## orthorhombic Zr₂PdPt₅ intermetallic (No. 55)
r2SCAN results
magnitude of CQ(Pd): 105 MHz
highest Pd NQR frequency: 31.5 MHz

## orthorhombic La₃Zn₂Ga intermetallic (No. 65)
r2SCAN results
magnitude of CQ(Ga): 6.63 MHz
highest Ga NQR frequency: 3.52 MHz

## rhombohedral La₂Ge₂Te (No. 166)
r2SCAN+rVV10 results
magnitude of CQ(Ge): 53.0 MHz
highest Ge NQR frequency: 8.84 MHz
tellurium electric field gradient (Vzz): 1.15 ×10²¹ V/m²
η of the EFG at Te: 0.06

## CuGa2Se3Cl (Cm)
r2SCAN+rVV10 results
magnitude of CQ(Cl): 31.4 MHz
highest Cl NQR frequency: 16.6 MHz

## KPrO2 (R-3m)
r2SCAN results
magnitude of CQ(O): 0.415 MHz
highest O NQR frequency: 0.125 MHz

## monoclinic thallium lead vanadium oxide (TlPbVO₅) (No. 15)
r2SCAN results
magnitude of CQ(V): 1.42 MHz
highest V NQR frequency: 0.302 MHz

## orthorhombic palladium platinum boride (PdPt₂B) (No. 63)
r2SCAN results
magnitude of CQ(B): 0.171 MHz
highest B NQR frequency: 0.088 MHz

## orthorhombic ScNiRu intermetallic (No. 74)
r2SCAN results
magnitude of CQ(Ni): 10.6 MHz
highest Ni NQR frequency: 5.31 MHz
ruthenium electric field gradient (Vzz): -6.45 ×10²¹ V/m²
η of the EFG at Ru: 0.72
magnitude of CQ(Ru): 71.7 MHz
highest Ru NQR frequency: 19.9 MHz

## orthorhombic strontium cobalt zirconium nitride (SrCoZr₂N₄) (No. 63)
r2SCAN results
magnitude of CQ(Co): 31.8 MHz
highest Co NQR frequency: 6.18 MHz
zirconium electric field gradient (Vzz): 2.77 ×10²¹ V/m²
η of the EFG at Zr: 0.27
magnitude of CQ(Zr): 11.8 MHz
highest Zr NQR frequency: 3.49 MHz

## LaNiAsN (P4/nmm)
r2SCAN results
magnitude of CQ(Ni): 3.00 MHz
highest Ni NQR frequency: 1.50 MHz
arsenic electric field gradient (Vzz): 15.8 ×10²¹ V/m²
η of the EFG at As: 0.00
magnitude of CQ(As): 119 MHz
highest As NQR frequency: 59.6 MHz

## hexagonal Cu₃BrCl₃ (No. 176)
r2SCAN+U+rVV10 results
magnitude of CQ(Br): 158 MHz
highest Br NQR frequency: 78.8 MHz
chlorine electric field gradient (Vzz): -13.1 ×10²¹ V/m²
η of the EFG at Cl: 0.14
magnitude of CQ(Cl): 25.9 MHz
highest Cl NQR frequency: 13.0 MHz

## triclinic Fe(CO₃)(SO₄) (No. 2)
r2SCAN+U+rVV10 results
magnitude of CQ(S): 2.68 MHz
highest S NQR frequency: 1.37 MHz

## ReAlGe (I4mm)
r2SCAN results
magnitude of CQ(Al): 6.35 MHz
highest Al NQR frequency: 1.90 MHz
germanium electric field gradient (Vzz): -1.66 ×10²¹ V/m²
η of the EFG at Ge: 0.00
magnitude of CQ(Ge): 7.88 MHz
highest Ge NQR frequency: 1.31 MHz

## monoclinic KGdSiSe₄ (No. 4)
r2SCAN+rVV10 results
magnitude of CQ(Gd): 218 MHz
highest Gd NQR frequency: 118 MHz
silicon electric field gradient (Vzz): -0.82 ×10²¹ V/m²
η of the EFG at Si: 0.61

## hexagonal lithium barium phosphide (LiBaP) (No. 187)
r2SCAN+rVV10 results
magnitude of CQ(Ba): 66.8 MHz
highest Ba NQR frequency: 33.4 MHz
phosphorus electric field gradient (Vzz): 1.00 ×10²¹ V/m²
η of the EFG at P: 0.00

## orthorhombic Rb₄OSe (No. 70)
r2SCAN+rVV10 results
magnitude of CQ(O): 2.23 MHz
highest O NQR frequency: 0.645 MHz
selenium electric field gradient (Vzz): -0.94 ×10²¹ V/m²
η of the EFG at Se: 0.08

## Nb2V3Ge (R-3m)
r2SCAN results
magnitude of CQ(V): 2.09 MHz
highest V NQR frequency: 0.417 MHz
germanium electric field gradient (Vzz): -8.11 ×10²¹ V/m²
η of the EFG at Ge: 0.00
magnitude of CQ(Ge): 38.4 MHz
highest Ge NQR frequency: 6.40 MHz

## orthorhombic K₂HfTeSe₂ (No. 63)
r2SCAN+rVV10 results
magnitude of CQ(Hf): 1151 MHz
highest Hf NQR frequency: 239 MHz
tellurium electric field gradient (Vzz): -1.60 ×10²¹ V/m²
η of the EFG at Te: 0.67
selenium electric field gradient (Vzz): 0.47 ×10²¹ V/m²
η of the EFG at Se: 0.13

## monoclinic ZnVAs₂O₇ (No. 14)
r2SCAN+U results
magnitude of CQ(V): 4.31 MHz
highest V NQR frequency: 0.864 MHz

## Ba2Ni2Zn7 (P-1)
r2SCAN results
magnitude of CQ(Ni): 8.24 MHz
highest Ni NQR frequency: 4.22 MHz

## trigonal erbium aluminum germanide (ErAl₂Ge₂) (No. 164)
r2SCAN results
magnitude of CQ(Ge): 8.59 MHz
highest Ge NQR frequency: 1.43 MHz

## hexagonal MgAuGa intermetallic (No. 189)
r2SCAN results
magnitude of CQ(Ga): 23.4 MHz
highest Ga NQR frequency: 11.9 MHz

## orthorhombic LaYRu₂Zn intermetallic (No. 44)
r2SCAN results
magnitude of CQ(Zn): 27.2 MHz
highest Zn NQR frequency: 7.74 MHz

## monoclinic TiPd₂CuAu intermetallic (No. 11)
r2SCAN results
magnitude of CQ(Cu): 8.83 MHz
highest Cu NQR frequency: 4.48 MHz

## tetragonal thulium nickel arsenide (TmNi₄As₂) (No. 136)
r2SCAN results
magnitude of CQ(As): 46.8 MHz
highest As NQR frequency: 25.1 MHz

## hexagonal CaRh₆Ge₃Si (No. 187)
r2SCAN results
magnitude of CQ(Ge): 39.3 MHz
highest Ge NQR frequency: 6.46 MHz
silicon electric field gradient (Vzz): 0.73 ×10²¹ V/m²
η of the EFG at Si: 0.00

## monoclinic Ca₂InBi₃ intermetallic (No. 15)
r2SCAN+rVV10 results
magnitude of CQ(In): 150 MHz
highest In NQR frequency: 24.5 MHz

## monoclinic sodium gallium vanadium oxide (NaGa₂VO₆) (No. 15)
r2SCAN results
magnitude of CQ(Ga): 20.5 MHz
highest Ga NQR frequency: 10.5 MHz
vanadium electric field gradient (Vzz): -3.13 ×10²¹ V/m²
η of the EFG at V: 0.01
magnitude of CQ(V): 3.94 MHz
highest V NQR frequency: 0.844 MHz

## monoclinic NaAsI₄ (No. 15)
r2SCAN+rVV10 results
magnitude of CQ(As): 48.6 MHz
highest As NQR frequency: 25.7 MHz

## orthorhombic strontium cobalt germanide (SrCoGe₂) (No. 63)
r2SCAN results
magnitude of CQ(Co): 14.6 MHz
highest Co NQR frequency: 3.13 MHz

## tetragonal Sr₆MgIn intermetallic (No. 139)
r2SCAN results
magnitude of CQ(In): 42.4 MHz
highest In NQR frequency: 7.07 MHz

## TeSeBr (Cmcm)
r2SCAN+rVV10 results
magnitude of CQ(Br): 210 MHz
highest Br NQR frequency: 108 MHz